First-principles data

formula & space group & method & abs. cross section per particle volume (small sphere in water, 400–700 nm) [μm²/μm³] & abs. cross section per particle volume (small sphere in water, 700–1350 nm) [μm²/μm³] \\
\hline
Sr2BiS4 & Pbam & r2SCAN+rVV10 & 3.9 & 9.8 \\
Ta3V8Mo & P3m1 & r2SCAN & 9.2 & 2.8 \\
Ti4Al2CO & P-3m1 & r2SCAN & 16 & 5.2 \\
LaAu6Zn6 & Immm & r2SCAN & 17 & 3.2 \\
Cu3Au-type Pt3Cd & - & r2SCAN & 16 & 3.5 \\
Dy5Ni2Sb & I4/mcm & r2SCAN & 20 & 5.8 \\
La5Sb4S & Immm & r2SCAN+rVV10 & 12 & 3.7 \\
BaAg3Au2 & P6/mmm & r2SCAN & 40 & 6.1 \\
Sc3Cu & Pnma & r2SCAN & 19 & 4.6 \\
Mn2AlB2 & P4/mbm & r2SCAN & 13 & 3.9 \\
ScAuGa & Pnma & r2SCAN & 16 & 6.7 \\
Sc3AgGa2 & P4/mmm & r2SCAN & 16 & 4.5 \\